Calculated properties

SiO₂ (amorphous, surface OH: 4.1 nm⁻²), band of the O-C stretch of CH2 bonded to C and O (mixed with the C-C stretch of CH3 bonded to C; one mode per cell) at the reacting site after the step O-H* + SiMe3(OEt) → O-SiMe2(OEt)* + CH4, 1.5 nm² surface cell | r2SCAN+rVV10 (remark: not checked against measurements; one small patch, and a learned potential made the glass; the product may have lower forms) | IR intensity per cell from the dynamic dipole normal to the surface: 4.8 km/mol